Calculated properties

- C16H12N2O (P1): r2SCAN+rVV10 mean Bader charge on carbon atoms 0.19 e, mean Bader charge on hydrogen atoms 0.06 e, mean Bader charge on oxygen atoms -1.19 e, mean Bader charge on nitrogen atoms -1.26 e